Calculated properties

Formula  System  Method  Remark  Valence band maximum at 0.29 of the way from Γ to M relative to the upper vacuum level [eV]  Layer 1 contribution to the VBM (layers counted from the bottom) [%]  Layer 2 contribution to the VBM (layers counted from the bottom) [%]  Vacuum-aligned CBM at M (top-side vacuum reference) [eV]  CBM weight on layer 1 from the bottom [%]  CBM weight on layer 2 from the bottom [%]
bilayer of α-In2Se3-type In2Te3 (fourfold side down) in AbBcA CbBaC stacking  stacking notation starts at the bottom, capitals mark anions  r2SCAN+rVV10  not checked against measurements; rough, as the gap is nearly or fully closed; a layer's own planes slip at some shifts, so it may keep its form only by symmetry  -5.792  0.00  100  -5.689  96  4